* STO (SrTiO$_{3}$) (space group R3c): PBEsol+SOC calculated smallest direct gap 2.089 eV [expt.: SrTiO3 (cubic perovskite): smallest direct gap = 3.75 eV (298 K, Gamma-Gamma)]
* W$_{3}$VC$_{2}$Si$_{2}$ (space group P3m1): HSE06 density of states within about 0.2 eV of the Fermi level 0.408 states/eV per atom